First-principles data

1. amorphous In-Ga oxide (In:Ga = 3:1), O atom (neighbours In at 2.07 Å (which has 6 O), In at 2.07 Å (5 O), In at 2.11 Å (6 O)), defect-free, quenched sample 4, 1 eV broadening, energy scale calibrated to ZnO's measured peak: r2SCAN with half a core hole (remark: such values missed their lab check; a learned potential made the glass) oxygen K-edge XAS onset (0.25 Mb cross-section threshold) 531.45 eV, centre of gravity of the oxygen K-edge X-ray absorption spectrum over 528–548 eV 538.40 eV, O K-edge XAS peak position (1st of 2 peaks) 533.8 eV, energy of the 2nd of 2 maxima in the oxygen K-edge X-ray absorption spectrum 538.4 eV
2. low-density non-crystalline InGaZnO₄ (mass density 4.75 g/cm³), O atom (neighbours In at 2.11 Å (which has 5 O), In at 2.14 Å (6 O), In at 2.17 Å (5 O), In at 2.23 Å (5 O)), defect-free, quenched sample 3, rearranged to a lower-energy structure, broadened by 1 eV, energy axis aligned to the experimental ZnO peak: LAK with a full core hole on r2SCAN geometries (remark: such values missed their lab check; a learned potential made the glass) oxygen K-edge XAS onset (0.25 Mb cross-section threshold) 531.52 eV, centre of gravity of the oxygen K-edge X-ray absorption spectrum over 528–548 eV 538.50 eV, O K-edge XAS peak position (1st of 2 peaks) 533.4 eV, energy of the 2nd of 2 maxima in the oxygen K-edge X-ray absorption spectrum 539.1 eV
3. amorphous In-Ga-O with In:Ga = 1:1, O atom (of a hydroxyl; neighbours Ga at 1.95 Å (which has 5 O), In at 2.09 Å (6 O), In at 2.49 Å (6 O); H at 0.971 Å; 0.97 Å from the defect) at interstitial H (charge +1; as a hydroxyl; nearest metals Ga at 2.5 Å, Ga at 2.6 Å, In at 2.7 Å, In at 3.0 Å and In at 3.0 Å), broadening width 1 eV, energies corrected to reproduce the experimental peak in ZnO: r2SCAN with a full core hole (remark: such values missed their lab check; a learned potential made the glass) oxygen K-edge XAS onset (0.25 Mb cross-section threshold) 534.03 eV, centre of gravity of the oxygen K-edge X-ray absorption spectrum over 528–548 eV 539.78 eV, O K-edge XAS peak position (1st of 3 peaks) 536.6 eV, energy of the 2nd of 3 maxima in the oxygen K-edge X-ray absorption spectrum 541.0 eV, O K-edge XANES peak position (peak 3 of 3) 543.5 eV
4. amorphous In2O3, O atom (of those within 4 Å) whose 1s level changes most at an O vacancy (charge 0): r2SCAN with half a core hole (remark: such values missed their lab check; a learned potential made the glass; most sites may ionize in a larger cell; some sites aren't minima in HSE06; some sites include a lasting rearrangement of the glass) O K-edge XAS onset energy averaged over 12 sites (at a cross section of 0.25 Mb, broadened by 1 eV, aligned to the experimental ZnO peak) 530.82 eV, O K-edge onset (σ = 0.25 Mb, 1 eV broadening, calibrated to expt. ZnO peak, min. of 12 sites) 530.04 eV, onset energy E_onset of the O K absorption edge at 0.25 Mb (largest of 12 site values, 1 eV broadening, calibrated against the measured ZnO peak) 531.25 eV, 1σ(E_onset) for O K-edge absorption over 12 sites 0.34 eV, site-averaged O K-edge XANES onset energy (5 sites with 3 In nearest neighbors, 0.25 Mb cross-section criterion, 1 eV broadening, energy scale aligned with the measured ZnO peak) 530.69 eV, site-averaged O K-edge XANES onset energy (7 sites with 4 In nearest neighbors, 0.25 Mb cross-section criterion, 1 eV broadening, energy scale aligned with the measured ZnO peak) 530.92 eV
5. amorphous oxide with a metal composition of In:Ga:Zn = 1:3:2, O atom (neighbours Ga at 1.92 Å (which has 4 O), Ga at 1.93 Å (4 O), In at 2.14 Å (5 O); 2.51 Å from the defect) at an O vacancy (charge +2; the missing O was bonded to 1 In and 3 Ga; nearest metals Ga at 2.2 Å, In at 2.3 Å, Ga at 2.5 Å, Ga at 2.6 Å and Ga at 3.0 Å), broadening width 1 eV, energies corrected to reproduce the experimental peak in ZnO: LAK with a full core hole on r2SCAN geometries (remark: such values missed their lab check; a learned potential made the glass) oxygen K-edge XAS onset (0.25 Mb cross-section threshold) 531.97 eV, centre of gravity of the oxygen K-edge X-ray absorption spectrum over 528–548 eV 538.31 eV, O K-edge XAS peak position (1st of 4 peaks) 533.6 eV, energy of the 2nd of 4 maxima in the oxygen K-edge X-ray absorption spectrum 538.3 eV, O K-edge XANES peak position (peak 3 of 4) 544.0 eV, O K-edge XAS peak position (4th of 4 peaks) 546.6 eV
6. amorphous In-Ga-Zn oxide (In:Ga:Zn = 3:1:1), O atom (neighbours Ga at 1.83 Å (which has 4 O), Ga at 1.89 Å (5 O), Zn at 1.97 Å (5 O)), defect-free, quenched sample 4, 1 eV broadening, energy scale calibrated to ZnO's measured peak: LAK with a full core hole on r2SCAN geometries (remark: such values missed their lab check; a learned potential made the glass) oxygen K-edge XAS onset (0.25 Mb cross-section threshold) 532.82 eV, centre of gravity of the oxygen K-edge X-ray absorption spectrum over 528–548 eV 538.64 eV, O K-edge XAS peak position (1st of 2 peaks) 536.0 eV, energy of the 2nd of 2 maxima in the oxygen K-edge X-ray absorption spectrum 537.6 eV
7. amorphous oxide with a metal composition of In:Ga:Zn = 5:1:3, O atom (of a hydroxyl; neighbours Ga at 1.92 Å (which has 4 O), Zn at 2.04 Å (4 O), In at 2.47 Å (6 O); H at 1.002 Å; 1.0 Å from the defect) at interstitial H (charge +1; as a hydroxyl; nearest metals Zn at 2.2 Å, Ga at 2.4 Å, In at 2.5 Å, In at 2.8 Å and In at 2.9 Å), broadening width 1 eV, energies corrected to reproduce the experimental peak in ZnO: LAK with a full core hole on r2SCAN geometries (remark: such values missed their lab check; a learned potential made the glass) oxygen K-edge XAS onset (0.25 Mb cross-section threshold) 533.94 eV, centre of gravity of the oxygen K-edge X-ray absorption spectrum over 528–548 eV 539.54 eV, energy of the sole O K-edge XANES peak 537.8 eV
8. amorphous In-Zn-O with In:Zn = 1:1, O atom (neighbours Zn at 1.98 Å (which has 4 O), Zn at 2.00 Å (4 O), Zn at 2.06 Å (4 O), In at 2.17 Å (5 O); 2.73 Å from the defect) at an O vacancy (charge 0; the missing O was bonded to 3 In; nearest metals In at 1.8 Å, In at 1.9 Å, In at 2.7 Å, Zn at 3.0 Å and Zn at 3.3 Å), broadening width 1 eV, energies corrected to reproduce the experimental peak in ZnO: LAK with a full core hole on r2SCAN geometries (remark: such values missed their lab check; a learned potential made the glass) oxygen K-edge XAS onset (0.25 Mb cross-section threshold) 531.74 eV, centre of gravity of the oxygen K-edge X-ray absorption spectrum over 528–548 eV 538.49 eV, O K-edge XAS peak position (1st of 5 peaks) 533.5 eV, energy of the 2nd of 5 maxima in the oxygen K-edge X-ray absorption spectrum 535.2 eV, O K-edge XANES peak position (peak 3 of 5) 538.7 eV, O K-edge XAS peak position (4th of 5 peaks) 543.0 eV
9. amorphous oxide with a metal composition of In:Ga:Zn = 1:1:4, O atom (neighbours In at 2.15 Å (which has 6 O), In at 2.19 Å (6 O), In at 2.36 Å (6 O), Zn at 2.39 Å (5 O)), melt-quench model no. 4, without defects, 1 eV smearing, energy calibration from the experimental ZnO peak position: LAK with a full core hole on r2SCAN geometries (remark: such values missed their lab check; a learned potential made the glass) oxygen K-edge XAS onset (0.25 Mb cross-section threshold) 531.33 eV, centre of gravity of the oxygen K-edge X-ray absorption spectrum over 528–548 eV 537.53 eV, energy of the sole O K-edge XANES peak 532.9 eV
10. amorphous oxide with a metal composition of In:Ga:Zn = 1:3:6, O atom (of those within 4 Å) whose 1s level changes most at an O vacancy (charge +2): r2SCAN with half a core hole (remark: such values missed their lab check; a learned potential made the glass; some sites aren't minima in HSE06; some sites include a lasting rearrangement of the glass) O K-edge XAS onset energy averaged over the 4 sites coordinated by 1 In, 1 Ga and 2 Zn (at a cross section of 0.25 Mb, broadened by 1 eV, aligned to the experimental ZnO peak) 532.07 eV, O K-edge NEXAFS centroid position (528 to 548 eV, broadened by 1 eV, energy axis calibrated on the experimental ZnO peak, mean of 17 absorbing sites) 538.88 eV, minimum over 17 sites of the intensity-weighted mean energy of the O K-edge absorption in the 528–548 eV range, with 1 eV broadening and calibration to the measured ZnO peak 538.35 eV, O K-edge absorption centroid (528–548 eV, 1 eV broadening, calibrated to the measured ZnO peak, maximum over 17 sites) 539.35 eV, 1σ spread of the O K-edge absorption centroid over 17 sites 0.27 eV, average centre of mass of the K-edge X-ray absorption spectra of the 3 oxygen atoms bound to 2 Ga and 1 Zn, taken between 528 and 548 eV with 1 eV broadening on an energy axis calibrated to the measured ZnO peak 539.07 eV
11. amorphous oxide with a metal composition of In:Ga:Zn = 10:1:1, O atom (neighbours In at 2.09 Å (which has 5 O), In at 2.16 Å (6 O), In at 2.19 Å (6 O), In at 2.38 Å (5 O)), melt-quench model no. 4, without defects, 1 eV smearing, energy calibration from the experimental ZnO peak position: r2SCAN with half a core hole (remark: such values missed their lab check; a learned potential made the glass) oxygen K-edge XAS onset (0.25 Mb cross-section threshold) 531.75 eV, centre of gravity of the oxygen K-edge X-ray absorption spectrum over 528–548 eV 538.16 eV, O K-edge XAS peak position (1st of 2 peaks) 533.9 eV, energy of the 2nd of 2 maxima in the oxygen K-edge X-ray absorption spectrum 538.6 eV
12. amorphous In-Ga-Zn oxide (In:Ga:Zn = 2:2:1), O atom (neighbours Zn at 1.94 Å (which has 4 O), In at 2.14 Å (6 O), In at 2.22 Å (5 O), Ga at 2.24 Å (5 O)), defect-free, quenched sample 1, 1 eV broadening, energy scale calibrated to ZnO's measured peak: r2SCAN with a full core hole (remark: such values missed their lab check; a learned potential made the glass) oxygen K-edge XAS onset (0.25 Mb cross-section threshold) 531.63 eV, centre of gravity of the oxygen K-edge X-ray absorption spectrum over 528–548 eV 538.20 eV, O K-edge XAS peak position (1st of 4 peaks) 533.4 eV, energy of the 2nd of 4 maxima in the oxygen K-edge X-ray absorption spectrum 536.7 eV, O K-edge XANES peak position (peak 3 of 4) 539.5 eV, O K-edge XAS peak position (4th of 4 peaks) 544.4 eV
13. amorphous In-Zn-O with In:Zn = 1:3, O atom (neighbours Zn at 1.98 Å (which has 4 O), Zn at 2.04 Å (4 O), Zn at 2.15 Å (5 O), In at 2.29 Å (5 O), Zn at 2.29 Å (5 O)), melt-quench model no. 2, without defects, 1 eV smearing, energy calibration from the experimental ZnO peak position: r2SCAN with a full core hole (remark: such values missed their lab check; a learned potential made the glass) oxygen K-edge XAS onset (0.25 Mb cross-section threshold) 531.69 eV, centre of gravity of the oxygen K-edge X-ray absorption spectrum over 528–548 eV 538.31 eV, O K-edge XAS peak position (1st of 3 peaks) 535.0 eV, energy of the 2nd of 3 maxima in the oxygen K-edge X-ray absorption spectrum 537.4 eV, O K-edge XANES peak position (peak 3 of 3) 547.1 eV
14. amorphous In-Ga-Zn oxide (In:Ga:Zn = 3:1:2), O atom (neighbours In at 2.09 Å (which has 5 O), In at 2.16 Å (6 O), In at 2.19 Å (6 O); 3.59 Å from the defect) at an O vacancy (charge +2; the missing O was bonded to 2 In and 1 Ga; nearest metals Ga at 2.4 Å, In at 2.6 Å, Ga at 3.2 Å, In at 3.3 Å and Zn at 3.4 Å), 1 eV broadening, energy scale calibrated to ZnO's measured peak: LAK with a full core hole on r2SCAN geometries (remark: such values missed their lab check; a learned potential made the glass) oxygen K-edge XAS onset (0.25 Mb cross-section threshold) 530.97 eV, centre of gravity of the oxygen K-edge X-ray absorption spectrum over 528–548 eV 537.77 eV, O K-edge XAS peak position (1st of 2 peaks) 533.5 eV, energy of the 2nd of 2 maxima in the oxygen K-edge X-ray absorption spectrum 538.5 eV
15. amorphous oxide with a metal composition of In:Ga:Zn = 4:1:1, O atom (of a hydroxyl; neighbours In at 2.17 Å (which has 5 O), In at 2.24 Å (6 O), In at 2.33 Å (6 O); H at 0.977 Å; 0.98 Å from the defect) at interstitial H (charge +1; as a hydroxyl; nearest metals In at 2.5 Å, In at 2.6 Å, In at 2.8 Å, Ga at 3.1 Å and In at 3.1 Å), broadening width 1 eV, energies corrected to reproduce the experimental peak in ZnO: r2SCAN with a full core hole (remark: such values missed their lab check; a learned potential made the glass) oxygen K-edge XAS onset (0.25 Mb cross-section threshold) 533.65 eV, centre of gravity of the oxygen K-edge X-ray absorption spectrum over 528–548 eV 538.94 eV, O K-edge XAS peak position (1st of 2 peaks) 536.4 eV, energy of the 2nd of 2 maxima in the oxygen K-edge X-ray absorption spectrum 538.8 eV
16. amorphous oxide with a metal composition of In:Ga:Zn = 2:1:2, O atom (neighbours Zn at 2.05 Å (which has 4 O), In at 2.16 Å (5 O), In at 2.32 Å (5 O), In at 2.32 Å (5 O)), melt-quench model no. 1, without defects, 1 eV smearing, energy calibration from the experimental ZnO peak position: r2SCAN with a full core hole (remark: such values missed their lab check; a learned potential made the glass) oxygen K-edge XAS onset (0.25 Mb cross-section threshold) 530.99 eV, centre of gravity of the oxygen K-edge X-ray absorption spectrum over 528–548 eV 538.29 eV, O K-edge XAS peak position (1st of 5 peaks) 532.7 eV, energy of the 2nd of 5 maxima in the oxygen K-edge X-ray absorption spectrum 535.6 eV, O K-edge XANES peak position (peak 3 of 5) 538.3 eV, O K-edge XAS peak position (4th of 5 peaks) 540.5 eV